BaIn$_{2}$GeTe$_{6}$ (101) (I422) | r2SCAN+rVV10 | E$_{surf}$: 0.35 J/m^2
HfAs2 (Pnma), (101) surface | DFT-r2SCAN | E$_{surf}$: 1.12 J/m^2
PtHg$_{2}$ (100) (P4/mmm), alternative slab cut | DFT-PBE | E$_{surf}$: 0.51 J/m^2
LaNiIn$_{4}$ (010) (Cmcm), spin-restricted | DFT-r2SCAN | E$_{surf}$: 0.88 J/m^2
PrFeB$_{4}$ (001) (Pbam) | DFT-r2SCAN | E$_{surf}$: 2.51 J/m^2
Pt$_{2}$ZrSn (331) (Fm-3m) | DFT-r2SCAN (remark: perhaps lowered by a distortion) | E$_{surf}$: 1.08 J/m^2
TiVRe$_{2}$ (311) (Fm-3m) | r2SCAN+rVV10 | E$_{surf}$: 3.91 J/m^2
PtGeAs (001) (Pbca), alternative slab cut | r2SCAN+rVV10 | E$_{surf}$: 1.25 J/m^2
RaPtSi (10-11) (P-6m2) | DFT-r2SCAN | E$_{surf}$: 0.58 J/m^2
Hf$_{2}$Se (0001) (P-3m1) | r2SCAN+rVV10 | E$_{surf}$: 1.32 J/m^2
RbNaAl$_{2}$GeSi (001) (P4/nmm) | DFT-r2SCAN | E$_{surf}$: 0.04 J/m^2
K$_{2}$H$_{7}$F$_{9}$ (001) (P1) | r2SCAN+rVV10 | E$_{surf}$: 0.19 J/m^2
LaCuBC (001) (P4/nmm) | DFT-r2SCAN | E$_{surf}$: 1.24 J/m^2
κ-Co$_{3}$AlC (210) | DFT-r2SCAN | E$_{surf}$: 2.39 J/m^2
BaSc$_{2}$Ti$_{3}$Ru$_{4}$ (001) (P4/nmm) | DFT-r2SCAN | E$_{surf}$: 0.35 J/m^2
MgWN2 (P63/mmc), (10-11) surface | DFT-r2SCAN (remark: may be polar) | E$_{surf}$: 3.08 J/m^2